DFT results

Formula, Symmetry, Case, Method, Result
tetragonal CaCl2, -, "(101) face, Cl-terminated, with Ca beneath, from the bulk band edges", r2SCAN+rVV10, ionization energy 7.78 eV
bixbyite In2O3, -, Zr–F defect pair (Zr(In)–F(O)), HSE06, binding energy (positive if they attract) (F_O(+1) + Zr_In(+1) → F_O–Zr_In(+2)) -0.47 eV
Ba2MgBiSb, Cmc21, "(010) face, Ba-terminated, with Bi beneath, from the bulk band edges", HSE06, ionization energy 3.25 eV
Sn3As2Se6, P-3, "(0001) face, Sn-terminated, with 3 Se beneath", r2SCAN+rVV10, work function 3.98 eV